First-principles data

Compound & Symmetry & System & Method & ⁶⁹Ga quadrupolar coupling constant C$_{Q}$ [MHz] & N↑ − N↓ in the atom's Voronoi cell [electrons] \\
\hline
wurtzite gallium nitride & - & Nb on the Ga site, charge 0, spin 1, about C3v symmetry, nucleus: Ga with 4 N at 1.93 to 1.95 Å, 3.24 Å from the atom with the most spin, mean of 6 alike & r2SCAN on HSE06 geometries & -4.23 & 0.013 \\
beta-Ga2O3 & C2/m & Be on Ga's site next to F on O's site, charge +1, spin 1/2, on the Ga site with 4 O at a mean 1.84 Å and the O site with 3 Ga at a mean 1.91 Å, about C1 symmetry, nucleus: Ga with 4 O at 1.82 to 1.87 Å, 3.38 Å from the atom with the most spin & DD-PBE0 on HSE06 geometries & 21.0 & -0.002 \\